Calculated properties

1. barium strontium calcium nitride BaSrCaN₂ [P3m1]: r2SCAN calculated least direct gap 1.38 eV
2. KSc(SO₄)₂ [C2/m]: PBE0 calculated least direct gap 7.29 eV, density 2.50 g/cm³; vs lab value: density = 2.58 g/cm³ (monoclinic, KFe(SO4)2 type, X-ray density)
3. TlAlF4 [P4/mmm]: HSE06 calculated least direct gap 5.54 eV
4. CaAlO(BO₃) [Pnma]: r2SCAN calculated least direct gap 5.07 eV